Simulation summary

At the PBE level, HfZr2Nb2O10 (R-3m) ((0001) biaxial strain, ε = +2%) shows a volume of 11.0 Å³ per atom.